r²SCAN ΔSCF on r²SCAN+rVV10 geometries gives a surface W atom (bonded to 10 W, and to C of the adsorbate; level with the adsorbate-free surface's top heavy atom; one of 2 alike) beside intact adsorbed PhSH on uncovered (110) face of tungsten (coverage 0.88 per nm²) (remark: its lab check passed, but had no case like this; at best metastable, as a reacted form is lower) a W 4f7/2 binding energy (referenced to the Fermi level, calibrated to one measured line) of 31.20 eV, a tungsten 4f7/2 core-electron binding energy shift (ΔCEBE) from the same level in the substrate of -0.20 eV, an initial-state contribution to the substrate-referenced tungsten 4f7/2 binding-energy shift of -0.07 eV and a ΔBE_final(W 4f7/2) vs. substrate peak of -0.13 eV.